First-principles data

| crystal | system | functional | remark | shortest bond length Hf-O [Å] | longest bond length Hf-O [Å] | shortest bond length Hf-F [Å] | longest bond length Hf-F [Å] | bond length Hf-Cl (to the adsorbate) [Å] |
|---|---|---|---|---|---|---|---|---|
| monoclinic HfO2(001) after fluorination, with 7.6 F atoms/nm² in bridge sites | surface Hf atom (bonded to 4 O and 2 F, and to Cl of the adsorbate; 1.1 Å below the adsorbate-free surface's top heavy atom) beside reacted SiCl4 (split into Cl3Si (on Hf and O) and Cl (on Hf)), at a coverage of 0.95/nm² | r2SCAN+rVV10 | one of several forms of this termination; the surface is metastable, as it has a lower form; other products may be lower | 1.92 | 2.23 | 2.09 | 2.16 | 2.81 |